- Ga4P2AsSb [P3m1]: SG4 lowest optical-branch frequency at the BZ center (negative for an imaginary mode) 38.76 cm⁻¹
- In2GaAlSb3As [P1], +1% biaxial strain in the (001) plane: DFT (PBEsol) lowest optical-branch frequency at the BZ center (negative for an imaginary mode) 46.66 cm⁻¹
- CuAg3 [Pm-3m]: WC lowest optical-branch frequency at the BZ center (negative for an imaginary mode) 122.9 cm⁻¹
- NbPd4 [I4/m]: PET-OMat-S (machine-learned potential) lowest optical-branch frequency at the BZ center (negative for an imaginary mode) 127.3 cm⁻¹